We ran PBEsol on the (001) surface of Ta2WMo6 in C2/m (9.8 Å film) and found that its E_vac − E_F is 3.8 eV.
We ran HISS on the (110) surface of SrGa2Al in Pnma (9.1 Å film) and found that its E_vac − E_F is 3.5 eV.
When intermetallic TiNbMoAl(110) surface in No. 99 (6.9 Å film) is calculated with PBEsol, the E_vac − E_F is 4.7 eV.
When intermetallic Zr2TiAl3(10-10) surface in No. 194 (4.7 Å film) is calculated with HSE06, the E_vac − E_F is 3.8 eV.
When a slab model of the (100) surface of intermetallic Ru5Rh (about 12 Å thick ({10-11} on the underlying hexagonal axes), with Co for the outermost Ru) is calculated with PBEsol, the E_vac − E_F is 5.1 eV.
When In3B2PAs4(100) surface in No. 44 (5.7 Å film) is calculated with r²SCAN, the E_vac − E_F is 4.8 eV.
When a (101) slab of scandium antimonide (Sc2Sb) in No. 129 (11.0 Å film) is calculated with HSE06, the E_vac − E_F is 2.7 eV.
We ran HSE12s on Ti3Ni3Ge2Si(10-10) surface in No. 189 (16.0 Å film) and found that its E_vac − E_F is 3.6 eV.
We ran BLYP on intermetallic LaPdGaAl(11-20) surface in No. 160 (6.4 Å film) and found that its E_vac − E_F is 3.1 eV.
We ran r2SCAN+rVV10 on S-site As (AsS) (site 6 of 7) in a sheet of ordered HfS1.4Se0.6 (1 in 14) and found that its E_vac − E_F is 6.2 eV.
In experiments on FeB (Pnma), the work function is 3.6 eV. We ran PBEsol on the (001) surface of FeB in Pnma (5.9 Å film) and found that its E_vac − E_F is 4.8 eV.
When intermetallic MgYSc(100) surface in No. 129 (5.0 Å film) is calculated with optB88-vdW, the E_vac − E_F is 2.5 eV.
We ran LDA on NiSi2P3(100) surface in No. 44 (7.0 Å film) and found that its E_vac − E_F is 5.5 eV.
We ran PBEsol on intermetallic La5FeAg2(010) surface in No. 55 (12.2 Å film) and found that its E_vac − E_F is 3.1 eV.
We ran r²SCAN on intermetallic WPd5Cu4(110) surface in No. 123 (5.9 Å film) and found that its E_vac − E_F is 4.9 eV.
We ran HSE06 on a slab model of the (001) surface of intermetallic BaIr4In6 (about 10 Å thick (on the ordered crystal's own axes), with Mg for the outermost In) and found that its E_vac − E_F is 3.2 eV.
We ran HISS on intermetallic CoIn2(100) surface in No. 70 (6.4 Å film) and found that its E_vac − E_F is 4.1 eV.
We ran HSE06 on the (001) surface of Pd4Te in P-421c (5.7 Å film) and found that its E_vac − E_F is 4.8 eV.
We ran BEEF-vdW on the (100) surface of NiAu2In in I4/mmm (6.1 Å film) and found that its E_vac − E_F is 4.9 eV.
When Cr3CN(110) surface in No. 63 (5.3 Å film) is calculated with r²SCAN, the E_vac − E_F is 4.2 eV.
We ran TASK on a (110) film of Ta4Rh (about 10 Å thick ({310} on the underlying cubic axes), with Ti for the outermost Ta) and found that its E_vac − E_F is 3.2 eV.
When ordered Mg2.5Zn0.5Ag2(101) surface in No. 123 (9.8 Å film) is calculated with HSE06, the E_vac − E_F is 3.7 eV.
We ran HSE03 on the (11-20) surface of In5Te2SeS2 in R-3m (8.3 Å film) and found that its E_vac − E_F is 4.3 eV.
We ran r²SCAN on a (11-20) slab of nickel copper fluoride (NiCuF6) in No. 148 (12.2 Å film) (remark: doubtful: the cells may be in different spin or electronic states, so their differences needn't come from the stated change) and found that its E_vac − E_F is 9.2 eV.